Calculated properties

When LiNiBe5 (P-6m2) is calculated with r2SCAN, the bulk modulus is 114 GPa.
We ran PBE on Ta₆Co₇ intermetallic (R3̄m, no. 166) and found that its bulk modulus is 233 GPa.
We ran r2SCAN on BaCd₂Sb₂ (barium cadmium antimonide) (P3̄m1, no. 164) and found that its bulk modulus is 41 GPa.
We ran r2SCAN on Li₂CdSi (lithium cadmium silicide) (P2/m, no. 10) and found that its bulk modulus is 40 GPa.